Simulation summary

We ran DFT-r2SCAN on Au4NaRb (No. 216) and found that its energy of formation is -0.29 eV per atom.
We ran strained cells' stresses (r2SCAN) on As3Hg2P (No. 4) and found that its longitudinal modulus, as AMSET was given it is 78 GPa.
When the (10-10) surface of Ba3MgTe2S3 (P63/m) is calculated with DFT-r2SCAN, the surface energy is 0.27 J/m².
We ran DFT-r2SCAN on Bi4MoO12W (No. 4) and found that its net moment is 0.00 μB per atom.